Simulation summary

Task: estimate the DFT (LDA) result for antipolar Pbca-HfO$_2$ with 3.12% of the host cations replaced by calcium and 1.56% of the oxygen sites left vacant to compensate (polar-phase (001) in-plane lattice, ε$_∥$ = -3%, this phase in its lowest-energy epitaxial orientation, single quasirandom Hf$_{31}$CaO$_{63}$ supercell) (remark: not checked against measurements).
Answer: relative energy (polar Pca2_1 film = 0) -91.4 meV per formula unit

Q: What does LAK on r²SCAN geometries give for an O atom (bonded to 2 In and 2 Zn at 1.96 to 2.20 Å) in a-InZnO (In:Zn = 2:1) (undefected host, quenched structure no. 1) (remark: such values missed their lab check; a learned potential made the glass)?
A: The C_Q(¹⁷O) is -0.84 MHz.

Task: estimate the DFT-r2SCAN result for one F atom replacing one O atom in a-InGaZnO$_4$ at a reduced density of 5.24 g/cm³ (on a threefold O site with Ga (1.84, 1.84 Å) and Zn (2.04 Å) neighbors in the defect-free host, Fermi energy at the conduction band edge, with respect to ½F$_2$ and ½O$_2$) (remark: a learned potential made the glass; not checked against measurements; one site in one model).
Answer: formation energy in charge state +1 -0.56 eV

Q: What does harmonic transition-state theory on optB88-vdW//rev-vdW-DF2 give for the reaction Al(CH3CH(CH2)CH3)2(Me-amd)* → Al(CH3CH(CH2)CH3)2* + Me-amd* on Al-terminated θ-CuAl2(001) (Me-amd: N,N'-dimethylacetamidinate) (remark: the same calculation in rev-vdW-DF2 missed its lab check on barriers; the path may rise further; only an estimate, as no saddle converged)?
A: The log10(k$_f$/s⁻¹) at 200 °C is 2.6, the log10(k$_f$/s⁻¹) at 300 °C is 4.4, the log10(k$_f$/s⁻¹) at 400 °C is 5.7, the base-10 logarithm of the per-site reverse rate constant in s⁻¹ at 300 °C and unit coverages is 3.3 and the reactive sticking coefficient at 300 °C (log10) is -0.1.

Task: estimate the RPBE//r²SCAN+rVV10 result for the etch step (*O)3Si(OH) + H2O(g) → (*O)2Si(OH)2 + *OH (H2O breaking the Si-O back bond, with a neighbouring group of the surface as the proton's relay) on amorphous SiO$_2$ surface bearing 4.1 OH per square nanometer (Si center with Si-O distances of 1.59, 1.62, 1.64 and 1.65 Å before reaction, 1.65 Å bond cleaved, 1.45 nm² simulation cell) (remark: r2SCAN+rVV10 missed its lab check on barriers; a higher saddle may lie on the way; one patch of a glass that a learned potential made; one site of one small amorphous model; the surface is metastable, as it has a lower form).
Answer: E$_a$ (from the adsorbed state) 1.74 eV, TS energy relative to isolated reactants 1.39 eV and activation energy of the reverse reaction 1.90 eV

Task: estimate the PBE0-D3(BJ) result for gaseous [ZnMe(OEt)]2.
Answer: Zn-C bond length (central atom to ligand) 1.931 angstrom, Zn-O bond length (central atom to ligand) 1.944 angstrom, IAO partial charge of the central Zn atom 1.33 e, Bader partial charge on the Zn centre 1.06 e and internuclear distance between the central atoms 2.967 angstrom

Q: What does RPBE//rev-vdW-DF2 give for the formation of cyclo[CCHCHCHCHCH]* and H* from C$_6$H$_6$* on the (10-11) surface of Ru?
A: The intrinsic activation energy of the surface step, from the adsorbed reactant is 0.61 eV and the apparent activation barrier, referenced to the gas-phase reactant is -0.22 eV.

Q: What does HSE06 on r²SCAN geometries give for Ge-doped InGaZnO$_4$ (R3m, 25% of In sites substituted, 3.1×10²¹ cm⁻³) (crystal with separate Ga and Zn layers, neutral dopants in a periodic supercell, undoped r2SCAN lattice parameters, without SOC) (remark: this method missed its lab check)?
A: The E$_F$ − E$_V$ is 4.474 eV, the blue shift of the absorption edge is 1.485 eV, the optical effective mass of electrons m*$_{opt}$ is 0.614 m₀ and the bare plasma energy is 2.62 eV.

Task: estimate the r²SCAN ΔSCF on r²SCAN+rVV10 geometries result for a Cl atom (bonded to Hf; one of 2 alike) of intact adsorbed HfCl4 on bare GaAs(110) (coverage 0.74 per nm²) (remark: its lab check passed, but had no case like this).
Answer: Cl 2p3/2 XPS binding energy referred to the vacuum level of the surface before adsorption and calibrated to a single measured peak 203.79 eV

Q: What does ωB97M-V//ωB97X-D3(BJ) give for dissociative electron capture by gaseous Si$_2$H$_5$Cl to give Si$_2$H$_5$ + Cl⁻ (parent molecule: chlorodisilane) (remark: not checked against measurements)?
A: The E$_{th}$ (thermochemical, 0 K) is 0.99 eV.

Task: estimate the transition-state theory on rev-vdW-DF2//r²SCAN+rVV10 (no better than guessing on published processes) result for the initial uptake of MoO2Cl2 with no inhibitor on clean (111) surface of iridium in comparison with amorphous HfO$_2$ bearing 6.7 OH per square nanometer (precursor partial pressure 10 Pa) (remark: this method missed its lab check on sticking probabilities; first steps on ideal surfaces, not a film's selectivity; one patch of a glass that a learned potential made; the limits are for a further step that takes 1 s or no time; this approach missed its lab check on selectivity; uptake on Ir(111) may be too high).
Answer: lower bound on log10 of the ratio of uptake rates, Ir(111) to HfO$_2$, at 400 °C -3.3, lower bound on log10 of the ratio of uptake rates, Ir(111) to HfO$_2$, at 550 °C -5.5, upper bound for the uptake rate on Ir(111) relative to that on HfO$_2$, as log10, at 400 °C 0.1 and upper bound for the uptake rate on Ir(111) relative to that on HfO$_2$, as log10, at 550 °C 0.4

Q: What does CCSD(T)//ωB97X-D3(BJ) give for the gas-phase ion-pair formation e⁻ + TeH(CF3) → TeH⁻ + CF3⁺ + e⁻ (remark: not checked against measurements)?
A: The E$_{th}$ (thermochemical, 0 K) is 9.18 eV.